DFT results

Crystal, Symmetry, Theory, ΔHf [eV atom⁻¹]
caesium bismuth telluride, C2/m, "r²SCAN, corrected for spin-orbit coupling", -0.37